Calculated properties

Calculations on SiHCH2CHCH2 on Si-terminated NiSi2(111) with RPBE//rev-vdW-DF2 (remark: the same calculation in rev-vdW-DF2 missed its lab check) yield a formation energy (gas-phase references: CH4, SiH4, H2) of 2.95 eV.

Calculations on HCOO adsorbed on Mo(110) precovered with 2.7 CH2CHCH2 per nm² (1.12 nm² cell) with rev-vdW-DF2 (remark: this method missed its lab check on clean surfaces) yield a formation energy (gas-phase references: H2O, CH4, H2) of -0.11 eV and a ΔΔE_ads vs. clean surface (positive = weaker binding) of 0.05 eV.